Calculated properties

Within r2SCAN, Sc at the Σ13 (431)[-111] symmetric tilt grain boundary in bcc Mo (substituting on the most open Mo site, one solute atom per 1.01 nm²) (remark: this method missed its lab check) is found to have an energy of the segregated solute minus that of the solute on a substitutional site in bulk Mo of -0.73 eV. Within r²SCAN+rVV10, Ni-doped Mo(110)/bilayer graphene coincidence interface (one solute atom per 1.12 nm², matched at 16:22 surface cells, rotated by 6.2°, graphene strained by -0.1% and -2.6%) (remark: not checked against measurements; an idealized interface, with no sites tried inside the graphene) is found to have a segregation energy at the most stable site, relative to a substitutional site in bulk Mo (negative = favorable segregation) of -1.01 eV. Within r2SCAN, Ge at the coincidence interface of Mo(110) with β-Si3N4(0001) (substituting on the most compressed Mo site, one solute atom per 1.05 nm², matched at 15:2 surface cells, rotated by 19.5°, Si3N4 strained by 3.6% and 1.5%) (remark: not checked against measurements; an idealized interface, with no sites tried inside the Si3N4) is found to have an energy of the segregated solute minus that of the solute on a substitutional site in bulk Mo of 0.83 eV. Within RPBE, Ti at the coincidence interface of Mo(110) with Ti(0001) (one solute atom per 1.05 nm², matched at 15:14 surface cells, rotated by 0.4°, Ti strained by 1.4% and -0.6%) (remark: not checked against measurements; an idealized interface, with no sites tried inside the Ti; the partner has distorted; a lower, rearranged form isn't counted) is found to have a segregation energy at the most stable site, relative to a substitutional site in bulk Mo (negative = favorable segregation) of 0.17 eV. manganese segregated at the Mo(110)∥TiN(001) coincidence interface (most stable interstitial site, one solute atom per 0.84 nm², matched at 12:10 surface cells, rotated by 26.2°, TiN strained by -1.9% and -4.1%) was studied in r2SCAN (remark: not checked against measurements; an idealized interface, with no sites tried inside the TiN), where its energy of the segregated solute minus that of the solute on a substitutional site in bulk Mo equals -0.36 eV. Within r2SCAN, the Zr atom at the Mo/Ta coincidence interface with Mo(110) ∥ bcc Ta(110) (one solute atom per 0.63 nm², matched at 9:8 surface cells, rotated by 19.5°, Ta strained by 1.1% and 1.1%) (remark: not checked against measurements; an idealized interface, with no sites tried inside the Ta; an atom of the conductor has entered the other material) is found to have a segregation energy at the most stable site, relative to a substitutional site in bulk Mo (negative = favorable segregation) of 0.13 eV. S segregant at the Ta-terminated Mo(110)/WC-type TaN(0001) coincidence interface (substituting on the most compressed Mo site, one solute atom per 1.05 nm², matched at 15:14 surface cells, rotated by 0.4°, TaN strained by 1.4% and -0.7%) was studied in r2SCAN (remark: not checked against measurements; an idealized interface, with no sites tried inside the TaN), where its energy of the segregated solute minus that of the solute on a substitutional site in bulk Mo equals -0.08 eV. Within r2SCAN, Mn at the coincidence boundary between Mo (110) and Ru (0001) (substituting on the most open Mo site, one solute atom per 1.05 nm², matched at 15:16 surface cells, rotated by 24.7°, Ru strained by 3% and 0.9%) (remark: not checked against measurements; an idealized interface, with no sites tried inside the Ru) is found to have an energy of the segregated solute minus that of the solute on a substitutional site in bulk Mo of -0.22 eV.